Calculated properties

With DFT-r2SCAN, we obtain for AgCuMgSnTe4 [I-4] a crystal density of 5.394 g/cm3, a mean nearest-neighbor separation of 2.661 Å, a lattice parameter a of 6.366 Å, a cell length c of 12.53 Å and a mean bond length between the Mg site and its 4 nearest neighbours of 2.821 Å.